Simulation summary

Formula	Space group	Case	Theory	Remark	Result
Cs₂RbK₂CuSb₂	R-3m	neutral Rb-site vacancy, 32-atom cell	r²SCAN	-	cell spin magnetic moment 0.999 μ_B; maximum local spin moment 0.038 μ_B
K2NiF4-type Ba₂SnO₄	-	Rh replacing Sn, 1 in 5	r²SCAN+D3(BJ)-ATM	-	cell spin magnetic moment 1 μ_B; maximum local spin moment 0.542 μ_B
CuInSiTe4	I-4	Co substituting for Cu, 1 in 5	GAM	-	cell spin magnetic moment 1.999 μ_B; maximum local spin moment 1.765 μ_B
Mn₂SnS₄	Cmmm	Br replacing S (5-fold site), 1 in 16	BLYP	doubtful	cell spin magnetic moment 0.000 μ_B; maximum local spin moment 4.314 μ_B
Li₂MgGeS₄	I-4	Al replacing Ge, 1 in 5	r²SCAN+D3(BJ)-ATM	-	cell spin magnetic moment 1 μ_B; maximum local spin moment 0.101 μ_B
TaNbO5	C2	N substituting for O (site 2 of 6), 10% N	r²SCAN	-	cell spin magnetic moment 1 μ_B
NaBaIrH₆	F-43m	Cd replacing Ir, 1 in 4	GGA-PBEsol	-	cell spin magnetic moment 0.999 μ_B; maximum local spin moment 0.077 μ_B
kesterite Cu₂ZnSnS₄	-	Co replacing Sn, 1 in 5	r²SCAN+rVV10	-	cell spin magnetic moment 1.066 μ_B; maximum local spin moment 2.044 μ_B
Cd₂GeSe₄	I-4	As replacing Se, 1 in 20	DFT-LDA	-	cell spin magnetic moment 1 μ_B; maximum local spin moment 0.700 μ_B
TaVO5	Pnma	Ge substituting for O (site 3 of 4), 1 in 20	PBEsol+SOC	-	cell spin magnetic moment 1.997 μ_B; largest orbital moment magnitude on any atom 0.082 μ_B
baddeleyite-type TiO₂	P2₁/c	Cu replacing Ti, 1 in 8	r²SCAN+D3(BJ)	-	cell spin magnetic moment 1 μ_B; maximum local spin moment 0.496 μ_B
Al2B5N7	Cm	neutral B vacancy (site 2 of 3), 42-atom cell	optB88-vdW	-	cell spin magnetic moment 0.999 μ_B; maximum local spin moment 0.473 μ_B